Calculated properties

According to r2SCAN+U, V2NaO4 in C2/c has a formation energy from the elements of -2.40 eV per atom.

At the r²SCAN level, Rh14CrSc in P4/mmm shows a formation energy from the elements of -0.18 eV per atom.

According to r2SCAN+U, Mn2Ba2O5 in Imma has a formation energy from the elements of -2.48 eV per atom.

According to r²SCAN, Pb3Sr2O8 in C2/m has a formation energy from the elements of -1.72 eV per atom.

At the r2SCAN+U level, Ti5Mn3Y3Ca5O24 in P1 shows a formation energy from the elements of -3.29 eV per atom.

According to r2SCAN+rVV10, GeSiSe3 in P-31m has a formation energy from the elements of -0.31 eV per atom.

At the r²SCAN level, Zr2O in Pnnm shows a formation energy from the elements of -1.96 eV per atom.

According to r2SCAN+rVV10, GaPoCl in Pnnm has a formation energy from the elements of -0.79 eV per atom.